Computed values

crystal, space group, method, result
YHfGe4, Amm2, r2SCAN, electron occupation of the 4p subshell per germanium atom 2.7; occupied Ge 4p band center relative to the Fermi level -3.19 eV
monoclinic tantalum pentachloride, "C2/m, monoclinic", r2SCAN+rVV10, electron occupation of the 5d subshell per tantalum atom 3.3; electron occupation of the 3p subshell per chlorine atom 5.3; VBM-referenced center of mass of the occupied Cl 3p partial DOS -1.81 eV
MgHfIrIn, P4mm, r2SCAN, electron occupation of the 5p subshell per indium atom 2.6; occupied In 5p band center relative to the Fermi level -3.19 eV
monoclinic Ga5Ni2Sc4, "P2/m, monoclinic", r2SCAN, electron occupation of the 4p subshell per gallium atom 2.3; occupied Ga 4p band center relative to the Fermi level -2.86 eV
hexagonal BaCu2In3, "P6/mmm, hexagonal", r2SCAN, electron occupation of the 5p subshell per barium atom 6.0; occupied Ba 5p band center relative to the Fermi level -13.58 eV; electron occupation of the 3d subshell per copper atom 9.8; occupied Cu 3d band center relative to the Fermi level -2.97 eV; electron occupation of the 5s subshell per indium atom 1.2; occupied In 5s band center relative to the Fermi level -5.62 eV
AuGaAl, P42/mmc, r2SCAN, electron occupation of the 5d subshell per gold atom 9.5; occupied Au 5d band center relative to the Fermi level -6.14 eV; electron occupation of the 4s subshell per gallium atom 1.2; occupied Ga 4s band center relative to the Fermi level -6.82 eV; electron occupation of the 4p subshell per gallium atom 2.2; occupied Ga 4p band center relative to the Fermi level -3.90 eV
tetragonal CdSn3Sr2Zn4, "P-4m2, tetragonal", r2SCAN, electron occupation of the 4d subshell per cadmium atom 10; occupied Cd 4d band center relative to the Fermi level -9.30 eV; electron occupation of the 3d subshell per zinc atom 10; occupied Zn 3d band center relative to the Fermi level -7.67 eV; electron occupation of the 5s subshell per tin atom 1.7; occupied Sn 5s band center relative to the Fermi level -7.69 eV
tetragonal CoTaZn2, "P4mm, tetragonal", r2SCAN, electron occupation of the 5d subshell per tantalum atom 4.4; occupied Ta 5d band center relative to the Fermi level -2.32 eV; electron occupation of the 3d subshell per cobalt atom 7.8; occupied Co 3d band center relative to the Fermi level -2.34 eV; electron occupation of the 3d subshell per zinc atom 10; occupied Zn 3d band center relative to the Fermi level -7.55 eV
monoclinic Al2Ge4Sr3, "C2/m, monoclinic", r2SCAN, electron occupation of the 3p subshell per aluminum atom 2.1; occupied Al 3p band center relative to the Fermi level -4.42 eV; electron occupation of the 4s subshell per germanium atom 1.5; occupied Ge 4s band center relative to the Fermi level -8.63 eV; electron occupation of the 4p subshell per germanium atom 3.5; occupied Ge 4p band center relative to the Fermi level -2.63 eV
tetragonal Ba2CoO6Ru, "I4/mmm, tetragonal", r2SCAN+U, electron occupation of the 2p subshell per oxygen atom 5.1; occupied O 2p band center relative to the Fermi level -2.77 eV
anti-Ruddlesden-Popper Ca4OP2, -, r2SCAN, electron occupation of the 3p subshell per phosphorus atom 5.0; VBM-referenced center of mass of the occupied P 3p partial DOS -1.22 eV; electron occupation of the 2p subshell per oxygen atom 5.4; VBM-referenced center of mass of the occupied O 2p partial DOS -3.69 eV
Ba2Ag, Pnma, r2SCAN, electron occupation of the 5p subshell per barium atom 6.0; occupied Ba 5p band center relative to the Fermi level -14.60 eV; electron occupation of the 4d subshell per silver atom 9.9; occupied Ag 4d band center relative to the Fermi level -4.91 eV
triclinic Bi8La10O27, "P1, triclinic", r2SCAN, electron occupation of the 5d subshell per lanthanum atom 1.1; VBM-referenced center of mass of the occupied La 5d partial DOS -2.83 eV; electron occupation of the 4f subshell per lanthanum atom 0.2; VBM-referenced center of mass of the occupied La 4f partial DOS -1.88 eV; electron occupation of the 6s subshell per bismuth atom 1.6; VBM-referenced center of mass of the occupied Bi 6s partial DOS -8.94 eV
MgAl2S4, R-3m, r2SCAN+rVV10, electron occupation of the 3p subshell per aluminum atom 1.6; electron occupation of the 3p subshell per sulfur atom 4.9; VBM-referenced center of mass of the occupied S 3p partial DOS -2.88 eV
monoclinic AsCMnNaO7, "P2_1, monoclinic", r2SCAN+U, electron occupation of the 3d subshell per manganese atom 4.8; VBM-referenced center of mass of the occupied Mn 3d partial DOS -3.68 eV; electron occupation of the 2p subshell per carbon atom 1.4; VBM-referenced center of mass of the occupied C 2p partial DOS -5.19 eV; electron occupation of the 4s subshell per arsenic atom 0.5; VBM-referenced center of mass of the occupied As 4s partial DOS -8.77 eV
trigonal KO25P6Si2Ti3, "P-31c, trigonal", r2SCAN+U, electron occupation of the 3p subshell per phosphorus atom 1.0; occupied P 3p band center relative to the Fermi level -8.16 eV; electron occupation of the 2p subshell per oxygen atom 4.9; occupied O 2p band center relative to the Fermi level -5.93 eV